Simulation summary

| crystal | space group | system | method | remark | result |
|---|---|---|---|---|---|
| γ-TiH | P4_2/mmc | crystal structure from r2SCAN | r²SCAN + Boltzmann transport with a constant mean free path | this method missed its lab check; the lattice has imaginary phonons at 295 K in one or more functionals; a component's sign depends on the scattering that is assumed; the bands' parts of the mean Hall coefficient nearly cancel, so unequal scattering could change even its sign; so anisotropic that a polycrystal's value can lie far from the mean | ordinary Hall coefficient for B ∥ a and ωcτ ≪ 1 at 295 K (RH < 0 for electrons) 0.064 ×10⁻¹⁰ m³/C; ordinary weak-field Hall coefficient at 295 K with the field along the c axis (negative for electron-like carriers) 0.377 ×10⁻¹⁰ m³/C; directionally averaged low-field Hall coefficient R0 at T = 295 K 0.168 ×10⁻¹⁰ m³/C |
| MgHg | Pm-3m | r2SCAN structure | r²SCAN + SOC + Boltzmann transport with a constant relaxation time | the same calculation in r2SCAN missed its lab check on Hall coefficients for a constant mean free path; the mean Hall coefficient's sign depends on the scattering that is assumed | ordinary Hall effect (OHE) coefficient at 295 K (weak field, negative for electrons) 0.068 ×10⁻¹⁰ m³/C |